Simulation summary

r2SCAN gives CaCuSn (space group Imm2) a width of the photon-energy range with indefinite permittivity of 0.00 eV, a CIELAB chroma C*$_{ab}$ of 7, a lightness L* of 78, an a* value of -7, a b* (yellowness/blueness) of 0.0 and a smallest principal plasma frequency ħω_p of 2.37 eV.
r2SCAN predicts that Ca$_5$Ni$_2$Sb (space group I4/mcm) has a heat of formation of -0.41 eV atom⁻¹.
r2SCAN predicts that Pd$_4$Si$_4$Zr$_3$ (space group Immm) has a cell volume per atom of 16.1 Å³/atom.
r²SCANh gives Ge$_2$O$_6$Ti (space group C2/c) a heat of formation of -2.29 eV atom⁻¹.